DFT results

DFT-r2SCAN predicts that CsBaSbBr6 (P312) has a relative permittivity ε_r (electronic contribution, averaged over directions) of 2.966, an isotropically averaged refractive index n(λ → ∞) of 1.722 and a Δn (n_e − n_o) of -0.102. When MgO (Fm-3m) is measured, the electronic permittivity is 3.01 and the refractive index is 1.736 (mean index). r²SCAN+D3(BJ) gives MgO (Fm-3m) a relative permittivity ε_r (electronic contribution, averaged over directions) of 2.985, an isotropically averaged refractive index n(λ → ∞) of 1.728 and a Δn (n_e − n_o) of 0.000. DFT-PBEsol predicts that SrAgPO4 (Cmcm) has a relative permittivity ε_r (electronic contribution, averaged over directions) of 3.506 and an isotropically averaged refractive index n(λ → ∞) of 1.872. DFT (LDA) predicts that Ba4P2ClBr (P2/m) (remark: doubtful) has a relative permittivity ε_r (electronic contribution, averaged over directions) of 5.870 and an isotropically averaged refractive index n(λ → ∞) of 2.423. DFT-r2SCAN gives MgCdZn2Te2S2 (Cm) a relative permittivity ε_r (electronic contribution, averaged over directions) of 6.097 and an isotropically averaged refractive index n(λ → ∞) of 2.469. DFT-PBEsol gives BaSr3O4 (Pm-3m) a relative permittivity ε_r (electronic contribution, averaged over directions) of 3.985, an isotropically averaged refractive index n(λ → ∞) of 1.996 and a Δn (n_e − n_o) of 0.000. DFT-r2SCAN predicts that Sr4YSc7O16 (Pm) has a relative permittivity ε_r (electronic contribution, averaged over directions) of 4.145 and an isotropically averaged refractive index n(λ → ∞) of 2.036. AM05 predicts that CaBiO3 (R3) has a relative permittivity ε_r (electronic contribution, averaged over directions) of 5.092, an isotropically averaged refractive index n(λ → ∞) of 2.257 and a Δn (n_e − n_o) of -0.013. DFT-PBEsol gives NaBa2AgBr6 (R3) (P = 2 GPa) a relative permittivity ε_r (electronic contribution, averaged over directions) of 4.001, an isotropically averaged refractive index n(λ → ∞) of 2.000 and a Δn (n_e − n_o) of -0.057. DFT-PBEsol predicts that K5LiO2Po (P4/mmm) (remark: doubtful) has a relative permittivity ε_r (electronic contribution, averaged over directions) of 3.696 and an isotropically averaged refractive index n(λ → ∞) of 1.922. DFT-PBEsol predicts that TlLiZn3O4 (Cm) (in the unit cell of TlLiCd3O4) (remark: doubtful: a control may not isolate what it is meant to, or may not be quite as described) has a relative permittivity ε_r (electronic contribution, averaged over directions) of 5.298. r²SCAN+D4 gives Ba2MgAl2O6 (R-3m) a relative permittivity ε_r (electronic contribution, averaged over directions) of 3.506, an isotropically averaged refractive index n(λ → ∞) of 1.872 and a Δn (n_e − n_o) of 0.020. AM05 gives CaGa2SiN4 (I-42m) (at 12 GPa) a relative permittivity ε_r (electronic contribution, averaged over directions) of 5.799, an isotropically averaged refractive index n(λ → ∞) of 2.408 and a Δn (n_e − n_o) of -0.074. DFT-r2SCAN predicts that YIn2Cu3O6 (C2/m) has a relative permittivity ε_r (electronic contribution, averaged over directions) of 4.884 and an isotropically averaged refractive index n(λ → ∞) of 2.210. DFT-PBEsol gives Na2BaSrAs2 (P-4m2) (remark: doubtful) a relative permittivity ε_r (electronic contribution, averaged over directions) of 6.797 and an isotropically averaged refractive index n(λ → ∞) of 2.607. r²SCAN+D3(BJ) gives Rb2LiAgThO4 (Cm) a relative permittivity ε_r (electronic contribution, averaged over directions) of 3.747 and an isotropically averaged refractive index n(λ → ∞) of 1.936.